Formula, Space group, Case, Functional, Result
Y5GaSe4, I4/m, -, PET-OMAD-S (machine-learned potential), heat of formation -1.7 eV/atom
Ca2Pt7GaP3, I-4m2, -, DFT-HSE06, DOS near EF (about ±0.4 eV) 0.256 states/eV per atom
Ga₂Te₅, I4/m, "Hg-for-Ga substitution, 1-in-16 replacement", r2SCAN+rVV10, substitution energy 1.4 eV
MgGaAs, C2, "(100) surface, 7.4 Å film", HSE12s, ionisation energy 4.7 eV